Computed values

1. Cs2Pb2BrCl5 (Amm2): r2SCAN shifted to the HSE06 gap with spin–orbit coupling n(0) 1.99, high-frequency relative permittivity 3.96, real refractive index (589 nm) 2.14, long-wavelength Δn 0.075, birefringence at a wavelength of 589 nm 0.131, direct-transition absorption onset at α = 1 × 10⁴ cm⁻¹ 1.87 eV
2. LiBa2NpO6 (C2/m): HSE06 calculated E_g 2.96 eV
3. Nb11W5 (Pm-3m): r2SCAN ε_1 at 633 nm -2.7, imaginary part of the dielectric constant at a wavelength of 633 nm 21
4. Mg8Ni2In (C2/m): r2SCAN ε_2 at 0.5 eV excluding the intraband (Drude) term 95, ε_2 at 0.75 eV excluding the intraband (Drude) term 62, ε_2 at 1 eV excluding the intraband (Drude) term 46, ε_2 at 1.25 eV excluding the intraband (Drude) term 39, ε_2 at 1.5 eV excluding the intraband (Drude) term 38, ε_2 at 2 eV excluding the intraband (Drude) term 26